Calculations on triclinic ZrHfSSe2Te (P1) with r²SCAN+rVV10 (remark: doubtful: it includes the strain energy of another functional's geometry) yield a formation energy referenced to the Pm phases of Zr2SSe2Te and Hf2SSe2Te of 0.341 meV atom⁻¹.